Simulation summary

formula	case	functional	remark	result
amorphous Al2O3 film surface with an areal OH density of 7.2/nm²	reaction O-H* + GaMe3 → O-GaMe2* + CH4 (GaMe3 = trimethylgallium) at a full inhibitor layer of aniline (bound by aniline + OH* → C6H6N* + H2O; 4.5 per nm²), 1.11 nm² cell	optB88-vdW//r²SCAN+rVV10	not checked against measurements; one patch of a glass that a learned potential made; the slab has a lower form	transition-state level, with the zero of energy at the separated reactants 1.01 eV; activation energy from the adsorbed state 1.52 eV; transition-state energy difference between the inhibited and uninhibited surfaces (inhibited − uninhibited, each at its best site) 1.86 eV; energy change of reaction from isolated reactants to adsorbed products 0.20 eV; overall reaction energy, separated reactants to separated products -0.96 eV
hydrogenated amorphous silicon carbide (a-SiC:H, 42 at.% H, Si40C44H60 cell)	reaction Si-CH3 + H2O → Si-OH + CH4 of one molecule with one Si-CH3 bond, at one 1.88 Å bond picked as typical, with the attacked Si bonded to 4 C, and the leaving C to 3 H and 1 Si at angles of 106°, 108° and 120° to the bond	r²SCAN+rVV10	barely checked against measurements; the glass is a bond-switching model; probably about 0.2 eV too low, to judge by coupled cluster on molecules	transition-state energy relative to the gas-phase molecule and pristine glass 2.17 eV; reaction barrier measured from the molecule's most stable state beside the bond 2.46 eV
bare Ru(0001)	reaction Ru(tmm)(CO)3 → Ru(tmm)(CO)2* + CO* (Ru(tmm)(CO)3 = tricarbonyl(trimethylenemethane)ruthenium) at a full inhibitor layer of iodoethane (bound by EtI → C2H4* + I* + ½ H2; 2.5 per nm²), less one molecule per cell,, 1.57 nm² cell	optB88-vdW//r²SCAN+rVV10	not checked against measurements; from a constrained structure, not a true saddle; the inhibitors move aside, over an unknown barrier	transition-state level, with the zero of energy at the separated reactants -2.40 eV; activation energy from the adsorbed state 0.32 eV; transition-state energy difference between the inhibited and uninhibited surfaces (inhibited − uninhibited, each at its best site) 0.75 eV
clean tungsten (110) surface	reaction [S]* + Hf(OtBu)4 → OtBu* + [S]Hf(OtBu)3* (Hf(OtBu)4 = tetrakis(tert-butoxo)hafnium) at a full inhibitor layer of butanethiol (bound by BuSH → C4H9* + S* + ½ H2; 2.7 per nm²), less one molecule per cell,, 1.48 nm² cell	r²SCAN+rVV10	not checked against measurements; from a constrained structure, not a true saddle	transition-state level, with the zero of energy at the separated reactants 0.00 eV; activation energy from the adsorbed state 1.25 eV